Simulation summary

TaNbC2(100) surface in P4/nmm, tetragonal, 9.4 Å film by HSE (remark: doubtful: it includes the strain energy of another functional's geometry) -> surface energy 3.37 J/m2
Sr2AgAl(010) surface in P21/m, monoclinic, 11.6 Å film by HSE -> electronic DOS in a window of about ±0.2 eV centered on the Fermi energy 0.487 states/eV per atom